Simulation summary

Calculations on TiNiSi4 in R-3m, rhombohedral with DFT (r2SCAN) (remark: doubtful: it includes the strain energy of another functional's geometry) yield a formation energy of -0.3 eV/atom.

With DFT (PBE), we obtain for LaGe2NbO6 in Amm2 a formation energy of -2.2 eV/atom.

With PBE+D3(BJ), we obtain for Si3C5 in P-43m, cubic (remark: doubtful: it includes the strain energy of another functional's geometry) a formation energy of 0.1 eV/atom.

Calculations on NaInW2O8 in P2/c (P2/c order with 100% unlike pairs) with DFT (LDA) yield a formation energy of -2.4 eV/atom.

Calculations on NiAs-type CrTe in P63/mmc, hexagonal with revTPSS (remark: doubtful: it includes the strain energy of another functional's geometry) yield a formation energy of 0.0 eV/atom.

Calculations on InAl5N6 in P3m1, trigonal with PET-MAD-S 1.6 (machine-learned potential) yield a formation energy of -1.3 eV/atom.

With DFT (PBE), we obtain for OsPSb in Pmn21 a formation energy of -0.2 eV/atom.

Calculations on PbHfO3 in Amm2, orthorhombic with DFT (r2SCAN) (remark: doubtful: it includes the strain energy of another functional's geometry) yield a formation energy of -2.7 eV/atom.

Calculations on ordered InTe0.5Se0.5 in P3m1, trigonal with rev-vdW-DF2 yield a formation energy of -0.4 eV/atom.

With DFT (r2SCAN), we obtain for ordered Sn0.5Ge0.5O2 in I41md, tetragonal (remark: doubtful: it includes the strain energy of another functional's geometry) a formation energy of -1.8 eV/atom.

Calculations on SnSi3C2Ge2 in P3m1 with DFT (r2SCAN) (remark: doubtful: it includes the strain energy of another functional's geometry) yield a formation energy of 0.2 eV/atom.

Calculations on Mg2Cu2S3Se in P3m1 with DFT (PBE) yield a formation energy of -0.7 eV/atom.

Calculations on KSnAsCl2 in P-6m2, hexagonal with DFT (r2SCAN) (remark: doubtful: it includes the strain energy of another functional's geometry) yield a formation energy of -1.0 eV/atom.

With DFT (PBE), we obtain for Zr2TaNb2N5 in R3m (remark: doubtful: it includes the strain energy of another functional's geometry) a formation energy of -1.4 eV/atom.

With optB88-vdW, we obtain for Mo2PtNi in P2/m, monoclinic a formation energy of 0.0 eV/atom.

With rSCAN, we obtain for Ga3Ge2 in P4/mbm, tetragonal (remark: doubtful: it includes the strain energy of another functional's geometry) a formation energy of 0.3 eV/atom.

With DFT (PBEsol), we obtain for VSiC2 in P3m1, trigonal a formation energy of 0.0 eV/atom.

Calculations on a sheet of NiCl2 with DFT (PBEsol) yield a formation energy of -0.7 eV/atom.

With DFT (PBEsol), we obtain for Sn4S5TeSe2 in Cm, monoclinic a formation energy of -0.4 eV/atom.

With DFT (PBEsol), we obtain for Si4Sn3Ge in P-43m a formation energy of 0.1 eV/atom.

With PET-OMat-S+D3(BJ) (machine-learned potential), we obtain for SnPtS4 in P2/m, monoclinic a formation energy of -0.5 eV/atom.

With vdW-DF-C09, we obtain for SrAl2HfO6 in R32, rhombohedral (remark: doubtful: it includes the strain energy of another functional's geometry) a formation energy of -3.4 eV/atom.

Calculations on BaAl2SnO6 in P4/mmm, tetragonal with DFT (LDA) (remark: doubtful: it includes the strain energy of another functional's geometry) yield a formation energy of -2.6 eV/atom.

Calculations on IrCoNi2Si4 in Pm, monoclinic with PET-OMat-S (machine-learned potential) yield a formation energy of -0.5 eV/atom.